Computed values

The initial uptake of bis(ethylcyclopentadienyl)ruthenium after the inhibitor pyridine (100 Pa; a full layer wherever it stays) on bare Cu(111) versus methylated amorphous SiO$_2$ (a model of SiOCH), with 2.8 Si-CH$_3$ and 1.4 OH per nm² (precursor gas at 10 Pa) was studied in transition-state theory on r2SCAN+rVV10 (no better than guessing on published processes) (remark: this method missed its lab check on sticking probabilities; first steps on ideal surfaces, not a film's selectivity; one patch of a glass that a learned potential made; the slab may have a lower form; this approach missed its lab check on selectivity; uptake on Cu(111) is rough; uptake on SiOCH may be too high), where its orders of magnitude by which uptake on Cu(111) is faster than on SiOCH at 250 °C equals -3.5 and its orders of magnitude by which uptake on Cu(111) is faster than on SiOCH at 350 °C equals 12.6.
Within r2SCAN+rVV10, MoOF4 adsorbed on a full inhibitor layer of acetylacetone (enol) (bound by Hacac + OH* → C5H7O2* + H2O; 3.6 per nm²), less one molecule per cell, on amorphous Al$_2$O$_3$ with 7.2 OH/nm² (supercell area of 1.11 nm²) (remark: one patch of a glass that a learned potential made; the slab has a lower form) is found to have a shortest F–H distance between the molecule and the surface (F in the molecule, H in the surface) of 1.99 Å, a shortest O–H distance between the molecule and the surface (O in the molecule, H in the surface) of 1.94 Å, a shortest Mo–O distance between the molecule and the surface (Mo in the molecule, O in the surface) of 2.00 Å, a z(Mo, precursor) − z(top heavy atom, undisturbed layer) of -1.8 Å and an adsorbate net charge from Bader analysis of -0.32 e.
Within r2SCAN on r2SCAN+rVV10 cells, the amorphous phase of Y$_2$Si$_2$O$_7$ (remark: a learned potential made the glass) is found to have a static dielectric constant of 10.99 and an electronic dielectric constant of 3.09.
Within HSE06, YPdSi (space group Pmmn) (r²SCAN geometry, a < c < b setting) is found to have an areal ballistic conductance for transport normal to the (001) plane of 0.198 ×10¹⁵ S/m², an areal ballistic conductance for transport normal to the (100) plane of 0.382 ×10¹⁵ S/m², an areal ballistic conductance for transport normal to the (010) plane of 0.276 ×10¹⁵ S/m², an areal ballistic conductance for transport normal to the (110) plane of 0.370 ×10¹⁵ S/m², an areal ballistic conductance for transport normal to the (101) plane of 0.345 ×10¹⁵ S/m² and an areal ballistic conductance for transport normal to the (011) plane of 0.238 ×10¹⁵ S/m².